DFT results

1. Ta5VC3N3 [Imm2]: PET-OMat-S (machine-learned potential) lowest zone-center optical phonon frequency (negative if imaginary) 117.1 cm^-1
2. hafnium disulphide, freestanding sheet: SevenNet-l3i5 (machine-learned potential) mean in-plane stiffness (2D Young's modulus) 68.30 N/m
3. germanium oxide [C2221]: r²SCAN (remark: doubtful) harmonic average of the effective mass of holes over crystal directions 4.308 m_0
4. CoNi3Si4 [Pm]: GGA-PBE avg. NN distance at the Co site (10 neighbors) 2.475 Å
5. RuCo3Ge2Si2 [Cm], -3% biaxial strain in the (001) plane: GGA-PBEsol a-axis lattice constant 11.06 Å, b lattice parameter 3.584 Å, lattice parameter c 5.067 Å, calculated density 8.051 g cm⁻³, average nearest-neighbor distance ⟨dNN⟩ 2.306 Å, d_min(Ge–first shell) 2.305 Å
6. anhydrite (calcium sulphate), +1% biaxial strain in the (100) plane: revPBE computed direct gap Eg,dir 6.890 eV
7. In4As3Sb [Cm]: r²SCAN calculated density 5.551 g cm⁻³, average nearest-neighbor distance ⟨dNN⟩ 2.670 Å, a-axis lattice constant 14.44 Å, b lattice parameter 8.778 Å, lattice parameter c 10.48 Å, β (conventional cell) 133.5 °
8. AuAg2Sn [P-6m2]: r²SCAN heat of formation 0.11 eV atom⁻¹